With DFT (LDA), we obtain for TaVS5 (space group Pm) (at 2.5 GPa) a longest distance from S to its first shell of neighbours of 2.363 Å and a change in volume of -4.331 %.
With PBE+D3(BJ), we obtain for SnReSSe3 (space group P3m1, No. 156) (-2% isotropic strain within the (0001) plane) a lattice constant a of 3.444 Å, a lattice constant c of 12.35 Å, a density of 7.511 g/cm³, a mean distance to the nearest neighbour of 2.584 Å, a shortest distance from S to its first shell of neighbours of 2.416 Å and a longest distance from S to its first shell of neighbours of 2.416 Å.
With PET-MAD-S 1.6 (machine-learned potential), we obtain for BaCaF4 (space group R-3m) an energy of formation of -4.19 eV/atom.
Calculations on CuMn2InTe4 (space group I-42m) with DFT-HSE06 yield a net moment of 0.00 μB/atom.
With DFT-PBE, we obtain for GePdO2 (space group P4/mmm, No. 123) (remark: without LO-TO splitting) a top optical phonon of 576 cm-1.
In experiments on unstrained SiC (6H, P63mc), the band gap is 3.0 eV (indirect). Calculations on 14H-SiC (space group P3m1, No. 156) (+1.5% (10-10) biaxial strain, out-of-plane dimension fixed) with PBE+D3 yield a calculated band gap of 1.74 eV.
Calculations on YAlN2 (space group P4/mmm) with DFT-PBEsol yield an elastic constant C13 of 101.8 GPa, an elastic constant C33 of 364.4 GPa and an elastic constant C44 of 147.4 GPa.
Calculations on Zn4VN4 (space group P-43m) with DFT-PBEsol yield a volume of 11.5 Å³/atom.
Calculations on NaBaCeAsO6 (space group F-43m) (-3% biaxial strain in the (001) plane) with DFT-HSE06 yield a calculated smallest direct gap of 3.981 eV.
Calculations on BaMgCd4Sb4 (space group P2/m, No. 10) with DFT-PBE yield a mean distance from the Mg site to its 6 nearest neighbours of 3.201 Å.
With DFT-PBE, we obtain for B1 PbS (+1% (001) biaxial strain, out-of-plane dimension fixed) an energy relative to the unstrained cell of 2.273 meV/atom and a mean in-plane stress, positive in tension of 1.329 GPa.
With PET-OMat-S (machine-learned potential), we obtain for MnFeNi6 (space group P4/mmm, No. 123) (+0.5% isotropic strain within the (001) plane) a volume of 11.2 Å³/atom.